the Si–O bond-breaking reaction of HF with the zirconium silicate cluster Si(OH)3-OZr(OH)3 in water (3 additional explicit water molecules, 1 M etchant, associative mechanism) was studied in r2SCAN-D4/SMD//B3LYP-D4 (remark: this method missed its lab check; the change with temperature is unreliable; the metal has fewer neighbors than in many solids, so may react far more easily than its film; the metal may hold too few waters; forms with a further bridge, which can be much lower, were left out), where its log10 of the Eyring rate per bond in s⁻¹ (80 °C, 1 mol/L of etchant) equals 2.9.
the Σ5 (310)[001] symmetric tilt grain boundary in bcc Ta was studied in LAK + Landauer transport (remark: the same calculation in r2SCAN missed its lab check), where its specific resistance equals 1.43 fΩ m², its mean electron reflection probability equals 70.6 % and its Landauer conductance per area equals 0.4925 ×10¹⁵ S/m².
An In atom (neighbours O at 2.05, 2.12, 2.13, 2.15 and 2.35 Å; nearest metal In at 3.10 Å; 2.44 Å from the defect) at interstitial H (charge +1; as a hydroxyl; nearest metals In at 2.4 Å, In at 2.8 Å, Zn at 2.8 Å, In at 2.8 Å and In at 2.9 Å) in amorphous In-Ga-Zn oxide (In:Ga:Zn = 3:1:1) was studied in HSE06 on r2SCAN geometries (remark: such values missed their lab check, which had only other elements; a learned potential made the glass), where its quadrupole coupling C_Q of ¹¹⁵In equals -199 MHz and its field-gradient asymmetry η equals 0.36.
an isolated pair of neutral F and Cs atoms (lowest electronic state found, relative to the separate atoms) was studied in scalar-relativistic MP2 (remark: not checked against measurements), where its interaction energy (0.5 Å apart) equals 961.0 eV, its interaction energy (0.6 Å apart) equals 554.7 eV, its interaction energy (0.7 Å apart) equals 342.3 eV, its interaction energy (0.8 Å apart) equals 213.3 eV, its interaction energy (0.9 Å apart) equals 129.5 eV and its interaction energy (1 Å apart) equals 77.48 eV.
the gas-phase reaction Mo(cyclo[CH2CHCHCHCHCHCH])(CO)2 + SiH3OH → MoH(cyclo[CH2CHCHCHCHCHCH])(OSiH3)(CO)2 (second reactant: a molecular model of a lone silanol, in its smallest model; surface modeled: silica) was studied in ωB97X-D3(BJ), where its Hirshfeld charge on the Mo in the first reactant equals 0.37 e, its H-O distance (reacting bond in the second reactant) equals 0.96 Å and its H-O Mayer bond order (reacting bond in the second reactant) equals 0.94.
an unsupported (001) nanosheet comprising 6 cationic layers of orthorhombic Pca21-ZrO2 ([001] polar axis, 1 N per 27 Å² cell replacing O on the positive side, each paired with one H⁺ added to the negative side) was studied in HSE06 on r2SCAN+rVV10 geometries (remark: not checked against measurements; sensitive to the arrangement of H; the k-mesh can miss a band edge), where its electron affinity (from the bulk band edge, polarization's positive face) equals 3.45 eV and its electron affinity (from the bulk band edge, polarization's negative face) equals 1.95 eV.
Within LAK with a full core hole on r2SCAN geometries, an O atom (neighbours Zn at 2.04 Å (which has 4 O), Zn at 2.07 Å (4 O), In at 2.15 Å (5 O), In at 2.21 Å (6 O); 2.74 Å from the defect) at an O vacancy (charge 0; the missing O was bonded to 2 In and 2 Zn; nearest metals Zn at 1.6 Å, In at 2.0 Å, Zn at 2.1 Å, In at 2.3 Å and Zn at 3.4 Å) in amorphous In-Zn oxide (In:Zn = 1:1) (1 eV broadening, energy scale calibrated to ZnO's measured peak) (remark: not checked against measurements; a learned potential made the glass; it may ionize in a larger cell) is found to have a peak cross-section of the O K-edge absorption (1st of 2 peaks) of 0.82 Mb and a peak cross-section of the O K-edge absorption (2nd of 2 peaks) of 0.93 Mb.
Ru_i in amorphous Si4O5N2 (mean over the most stable site of each cell) was studied in DD-PBE0 on r2SCAN geometries (remark: not checked against measurements; a learned potential made the glass; this method may prefer other sites), where its transition level above valence band (+3/+2) equals 0.83 eV and its transition level above valence band (+2/+1) equals 2.03 eV.
Within r2SCAN, substitutional C on the Sc site in monoclinic ordered Sc0.125Al0.875N (space group Cm) (ordered alloy) is found to have a Bader charge of the C atom (defect charge +1) of 1.00 e, a Bader charge of the C atom (defect charge 0) of 0.85 e and a Bader charge of the C atom (defect charge -1) of 0.17 e.
Within a collision-limit estimate on PBE0-D3(BJ), the gas-phase reaction SnMe3(acac) → SnMe3 + acac (acac: acetylacetonato) (remark: not checked against measurements) is found to have a log10 of an upper bound on the high-pressure rate constant in s⁻¹ (200 °C) of -13.9, a log10 of an upper bound on the high-pressure rate constant in s⁻¹ (300 °C) of -8.0 and a log10 of an upper bound on the high-pressure rate constant in s⁻¹ (400 °C) of -3.9.
HN(CH3)2(ads) → N(CH3)2(ads) + H(ads) on CoAl(110) with mixed Al/Co termination was studied in optB88-vdW//rev-vdW-DF2 (remark: the same calculation in rev-vdW-DF2 missed its lab check), where its activation barrier from the adsorbed reactant equals 1.00 eV and its energy of the transition state relative to the gas-phase reactant equals -0.10 eV.
Within r2SCAN, a freestanding 0.31 nm thick membrane with (111) surface orientation, made of cubic cobalt disilicide (CoSi2) (space group Fm-3m) (slab of 3 atomic planes cleaved to leave Si 0.77 Å above the underlying Co plane on each face, conduction along [10-1] at 300 K) (remark: not checked against measurements) is found to have a ballistic conductance per width (Fermi level shifted by -0.2 eV) of 4.93 G₀/nm, a ballistic conductance per width (Fermi level shifted by -0.1 eV) of 4.64 G₀/nm, a ballistic conductance per width (Fermi level shifted by +0.1 eV) of 4.12 G₀/nm and a ballistic conductance per width (Fermi level shifted by +0.2 eV) of 3.87 G₀/nm.
Within rev-vdW-DF2, the decomposition of surface-bound COOH to surface-bound CO2 and hydrogen adatom on W(110) (remark: not checked against measurements) is found to have a reaction energy (each species adsorbed separately) of -0.85 eV.
The reaction BH3(g) → BH2* + H* (dissociative adsorption) at the two atoms of one dimer (bare Si and bare Si) on clean Si(001)-2×1, with one Ge atom just under the site (2.36 nm² cell) was studied in r2SCAN+rVV10, where its zero-point correction to the activation barrier (from the adsorbed state) equals -0.04 eV, its zero-point correction to the transition-state energy (relative to the separated reactants) equals 0.06 eV, its zero-point correction to the adsorption energy before reaction equals 0.10 eV and its zero-point correction to the reaction energy (from the separated reactants to the product) equals 0.07 eV.
Within rev-vdW-DF2, solid Sn(C6H12NS2)2(C4H9)2 (C6H12NS2 has SMILES CCCCN(C)C(=S)[S-], C4H9 has SMILES [CH2-]CCC) (molecular crystal, space group C2/c, 2 formula units per primitive cell) (remark: this method missed its lab check on differences between like compounds; this functional's sublimation energies depend on the pseudopotentials) is found to have a static sublimation energy (no vibrations) of 195.5 kJ/mol, a sublimation enthalpy at 298 K of 192.5 kJ/mol, an energy to separate the crystal into unrelaxed molecules of 208.4 kJ/mol and an energy change of a free molecule on relaxing from its shape in the crystal of -12.9 kJ/mol.
Within PBE0-D3(BJ)/SMD//B3LYP-D4, the aqueous wet-etch step in which HF breaks the Ge-H bond of Ge(GeH3)2(OH)-H (a cluster model for germanium) (3 additional explicit H₂O, etchant at 1 mol L⁻¹, alternative pathway (associative) rather than the lowest found) (remark: this method missed its lab check; ωB97M-V's barriers for Ge and SiGe are far above those from measured etch rates) is found to have a Gibbs energy barrier at 25 °C (largest rise from the reactants or any minimum reached first) of 120.6 kJ/mol.
The reaction Hf(NMe2)4 → Hf(NMe2)3* + NMe2* (Hf(NMe2)4 = tetrakis(dimethylamido)hafnium) at a full inhibitor layer of ethanol (bound by EtOH → C2H5O* + ½ H2; 5.4 per nm²), less one molecule per cell, on pristine Co(0001) (1.47 nm² surface unit cell) was studied in r2SCAN+rVV10 (remark: not checked against measurements; an unconfirmed saddle; the reference layer relaxed to a lower form), where its transition-state energy (relative to the separated reactants) equals 1.44 eV and its activation barrier (from the adsorbed state) equals 2.10 eV.
Si dangling bond (two Si and one O back bonds) near the interface of HfO2 on Si(001) with a SiO2 interlayer (0.5 Å into the Si from interface 4, the lower (001) face of Si against SiO2, total charge 0, reaction: Si• + H2O → Si-OH + H) was studied in HISS (remark: one path at one site in one model; the released atom ends up bonded, not free; not checked against measurements), where its reverse barrier equals 1.79 eV.
Within r2SCAN+rVV10, polar orthorhombic (Pca21) ZrO2 with Al on 3.12% of the cation sites, Y on 3.12% of the cation sites and compensating vacancies on 1.56% of the O sites (stress-free, one quasi-random Zr30AlYO63 cell) is found to have a density of 5.876 g/cm³ and an effective polar phonon frequency of 298 cm-1.
Within r2SCAN, a C–Sn defect pair (C_{i}–Sn_{Si}) in silicon-I (charge 0, Cs symmetry, local vibrational mode: the highest of 3) is found to have a harmonic wavenumber of 1053 cm-1, a harmonic wavenumber (64-site cell, one k-point) of 1056 cm-1 and a harmonic wavenumber (¹³C in place of ¹²C at the defect's C) of 1019 cm-1.
antipolar orthorhombic Pbca HfO2 with a neodymium cation fraction of 6.25% and a compensating oxygen-vacancy concentration of 1.56% of O sites (σ = 0, single SQS configuration, Hf30Nd2O63) was studied in PBEsol (remark: not checked against measurements), where its energy relative to the polar Pca21 phase equals -10.1 meV per formula unit.
Within r2SCAN+rVV10, the reaction N-H* + HfCl4 → N-HfCl3* + HCl on NH-terminated TiN(111) (a full NH monolayer on the sites of the next N layer) (0.93 nm² surface unit cell) (remark: not checked against measurements) is found to have a reaction energy (from the separated reactants to the adsorbed products) of -1.64 eV, a reaction energy (from the separated reactants to the separated products) of -1.20 eV and a desorption energy of the gaseous product of 0.44 eV.
Within CCSD(T)//ωB97X-D3(BJ), F atom elimination from SiFBr3 upon gas-phase electron capture to leave the SiBr3⁻ anion (remark: not checked against measurements) is found to have a thermochemical threshold energy at 0 K of 3.33 eV.
a (0001)-cut slab of B4 (wurtzite, P63mc) AlN with 7 cationic layers and vacuum on both sides (nothing adsorbed on either face) was studied in LDA on r2SCAN+rVV10 geometries (remark: not checked against measurements; unsure, as the film's gap is nearly or fully closed in r2SCAN+rVV10; includes the effect of the field from its faces' net charge; it may have no barrier to the lower form; only metastable), where its excess energy per surface area (mean of both faces, relative to the crystal) equals 3.756 J/m² and its energy relative to the bulk wurtzite (P63mc) phase equals 558.0 meV per cation.
Within rev-vdW-DF2, adsorbed SiHI on Ni/Si-terminated NiSi(111) (remark: this method missed its lab check) is found to have a formation energy (against SiH4(g), HI(g) and H2(g)) of -1.77 eV.
Within scalar-relativistic ωB97M-V, a pair of neutral Na and Zr atoms in vacuum (classical trajectories on the repulsive branch of the lowest potential curve found, at the stated c.m. energy) (remark: not checked against measurements) is found to have a momentum-transfer cross section (at 100 eV) of 3.46 Å², a momentum-transfer cross section (at 300 eV) of 1.90 Å², a momentum-transfer cross section (at 1000 eV) of 0.946 Å² and a momentum-transfer cross section (at 3000 eV) of 0.435 Å².
A surface O atom (bonded to 3 Hf, and to Al of the adsorbate; 1.3 Å below the adsorbate-free surface's top heavy atom) beside intact adsorbed AlMe3 on (-111)-oriented monoclinic HfO2 after surface hydroxylation (2.3 × 10¹⁴ terminal and 2.3 × 10¹⁴ bridging OH groups/cm²) (adsorbate coverage of 0.76 per nm²) was studied in r2SCAN ΔSCF on r2SCAN+rVV10 geometries (remark: its lab check passed, but had no case like this), where its core-level O 1s binding energy (from the vacuum level of the adsorbate-free surface, calibrated to one measured line) equals 535.25 eV, its core-level O 1s binding-energy shift (relative to the substrate's own line) equals 0.05 eV, its initial-state part of the O 1s shift (relative to the substrate's own line) equals -0.18 eV and its final-state (screening) part of the O 1s shift (relative to the substrate's own line) equals 0.23 eV.
Within harmonic transition-state theory on rev-vdW-DF2, the reaction O2* → 2 O* on Si-terminated NbSi2(10-12) (remark: this method missed its lab check on barriers; the surface itself rearranges; it probably has a faster way to split; no saddle, as the path falls straight to the products) is found to have a log10 of the backward rate constant in s⁻¹ (300 °C, per site at unit coverages) of -31.2.
Within B3LYP-D4/C-PCM, the intermediate in the aqueous cleavage of the Si-O bond of Si(OSiH3)2(CH3)-OSiH3 (a cluster model of a low-k organosilicate) by HF2⁻ with NH4⁺ (3 further explicit waters, etchant at 1 mol/L, its parts already together, associative path; at this point: adduct) is found to have a Si-O distance (bond to the leaving group) of 1.693 Å, a Si-F distance (new bond) of 1.776 Å and an angle between the new bond and the bond to the leaving group of 88 degrees.
Within HSE06 + a hydrogenic model with r2SCAN's band mass, substitutional In on the Sn site in tetragonal tin monoxide (remark: an unsure finite-size correction; this method missed its lab check) is found to have a transition level above valence band (0/-1) of 0.11 eV and a transition level below conduction band (0/-1) of 0.23 eV.
initially bare amorphous InGaZnO4, after replacing 7.7 O per nm² by 2 F each (1.16 nm² cell) was studied in r2SCAN+rVV10 (remark: a rebuilt layer, which a real surface needn't reach; one patch of a glass that a learned potential made), where its mean Bader charge before the modification (surface Ga bonded to 1 F of the added atoms) equals 1.96 e, its mean Bader charge after the modification (surface Ga bonded to 1 F of the added atoms) equals 2.00 e, its mean length of the intact back bonds to O before the modification (surface Ga bonded to 1 F of the added atoms) equals 1.899 Å and its mean length of the intact back bonds to O after the modification (surface Ga bonded to 1 F of the added atoms) equals 1.903 Å.
Within PBEsol (partly with r2SCAN force constants) + T-matrix and Boltzmann transport, a vacancy on the O sublattice of wurtzite beryllium oxide (space group P63mc) (charge state 0, 1×10²⁰ defects per cm³) (remark: the same calculation in r2SCAN missed its lab check; a lower structure may have been missed; this charge state may not be the stable one) is found to have a lattice thermal conductivity at 300 K (perpendicular to c) of 242 W/(m K) and a lattice thermal conductivity at 300 K (along c) of 247 W/(m K).